Computed values

Task: estimate the DFT-LDA result for monoclinic In2AlPAs2 (space group Cm).
Answer: lattice parameter a 13.64 Å, b-axis lattice constant 4.130 Å, unit-cell edge length c 5.828 Å, crystal density 4.888 g/cm³, average nearest-neighbour interatomic distance 2.443 Å and lattice angle β of the conventional cell 115.1 degrees

Task: estimate the DFT (PBEsol) result for Na2Ni3P2Cl2 (space group C2/c).
Answer: lattice parameter a 5.412 Å, b-axis lattice constant 24.75 Å, unit-cell edge length c 5.374 Å, crystal density 3.787 g/cm³, average nearest-neighbour interatomic distance 2.398 Å and lattice angle β of the conventional cell 120.2 degrees